Formula, Symmetry, Case, Theory, Result
SnW2O8, P2/c, 119Sn Mössbauer spectrum, r²SCAN, isomer shift against CaSnO3 or SnO2 (Sn) -0.01 mm/s; quadrupole splitting (Sn) 0.58 mm/s; field gradient Vzz (Sn) -6.96 ×10²¹ V/m²; field gradient's asymmetry (Sn) 0.25
Ag2Au3Zn2, C2/m, -, r²SCAN, absorption of a small sphere in water (400 to 700 nm) 26 μm²/μm³; absorption of a small sphere in water (700 to 1350 nm) 1.3 μm²/μm³
C10H9ClN2O4, Pc, -, r2SCAN+rVV10, volume 9.8 Å³ per atom
Y2Ga, Pnma, -, r²SCAN, volume 26.7 Å³ per atom
Ag2HgSnF8, P2/m, -, r²SCAN, "electrons per atom (filled shells, Ag 4d) 9.9; band centre from the valence band top (filled shells, Ag 4d) -0.74 eV; electrons per atom (filled shells, Hg 5d) 9.8; band centre from the valence band top (filled shells, Hg 5d) -5.70 eV; electrons per atom (filled shells, Sn 5s) 0.5; band centre from the valence band top (filled shells, Sn 5s) -8.03 eV"
KTl2TiBr6, P-1, -, r2SCAN+U+rVV10, field gradient Vzz (Ti) 8.42 ×10²¹ V/m²; field gradient's asymmetry (Ti) 0.18; quadrupole coupling size (Ti) 50.3 MHz; highest NQR line (Ti) 10.7 MHz
Ni2Zn3Sn2, P63/mmc, -, r²SCAN, wavelength (dip in reflectance) 420 nm; reflectance (dip in reflectance) 47 %
SrMgAl, Imma, -, r²SCAN, absorption of a small sphere in water (400 to 700 nm) 26 μm²/μm³; absorption of a small sphere in water (700 to 1350 nm) 4.7 μm²/μm³
C18H28Br2O2, P-1, -, r2SCAN with spin–orbit coupling, r2SCAN gap with the coupling 3.50 eV
Ho5Ir2, C2/c, -, r²SCAN, elastic constant (C11) 102 GPa; elastic constant (C12) 58.0 GPa; elastic constant (C13) 58.6 GPa; elastic constant (C22) 105 GPa; elastic constant (C23) 65.2 GPa; elastic constant (C33) 112 GPa
BaPtAg2, R3m, -, r²SCAN, elastic constant (C11) 111 GPa; elastic constant (C12) 53.6 GPa; elastic constant (C13) 19.9 GPa; elastic constant (C33) 81.8 GPa; elastic constant (C44) 10.3 GPa; elastic constant (C14) 2.9 GPa
Sr2Pt6SbAs, Pmmn, -, r²SCAN, "electrons per atom (filled shells, Pt 5d) 9.1; band centre from the Fermi level (filled shells, Pt 5d) -3.15 eV; electrons per atom (filled shells, Sb 5s) 1.6; band centre from the Fermi level (filled shells, Sb 5s) -10.57 eV; electrons per atom (filled shells, Sb 5p) 3.5; band centre from the Fermi level (filled shells, Sb 5p) -4.26 eV"